Crystal & Space group & Functional & Result \\
\hline
Co₂IrNiTi₈ & I4/mmm, no. 139 & PET-OMat-S (machine-learned potential) & G_VRH 63.09 GPa; E_VRH 165.8 GPa; highest zone-center phonon frequency of the computed cell 328.1 cm-1; alloy formation enthalpy from the P4/mmm parent compounds Ti₄IrCo and Ti₄NiCo -7.005 meV atom⁻¹; ν_H 0.314; longitudinal sound velocity v_l (polycrystalline) 5.733 km s⁻¹ \\
Cd₂Ag₃CuI₈ & C2, no. 5 & PBEsol & electron effective mass m* 0.21 mₑ \\